DFT results

At the r2SCAN ΔSCF on r2SCAN+rVV10 geometries level, an N atom (in C10H24N3W; bonded to 2 C and W) of the adsorbed product of the step O-H* + W(NtBu)2(NMe2)2 → O-W(NtBu)2(NMe2)* + HNMe2 on hydroxylated (0001) surface of α-Al2O3 with a bridging OH density of 15.3 nm⁻² (coverage 0.73 per nm²) (remark: not checked against measurements; the product may have lower forms) shows a N 1s CLS vs. N bonded to 2 C and W in the free W(NtBu)2(NMe2)2 molecule of -1.69 eV, an initial-state part of the N 1s shift (relative to N bonded to 2 C and W in gaseous W(NtBu)2(NMe2)2) of -1.14 eV and a final-state (screening) part of the N 1s shift (relative to N bonded to 2 C and W in gaseous W(NtBu)2(NMe2)2) of -0.55 eV. At the PBEsol ΔSCF on r2SCAN+rVV10 geometries level, an N atom (in a molecule with no bond to the surface; bonded to C and W; one of 2 alike) of intact adsorbed W(NtBu)2(NMe2)2 on β-Si3N4(0001) termination carrying 6.0 NH2 + 6.0 NH per nm² (coverage 0.67 per nm²) (remark: not checked against measurements) shows a core-level N 1s binding-energy shift (relative to N bonded to C and W in gaseous W(NtBu)2(NMe2)2) of -0.77 eV.